Crystal  Space group  System  Method  E_vac − E_F [eV]
MgCuAl2  Cmcm, orthorhombic  (001) slab, 10.6 Å film  r²SCAN  4.25
TaSiC2  P63mc, hexagonal  (10-10) slab, 11.1 Å film  PBEsol  4.86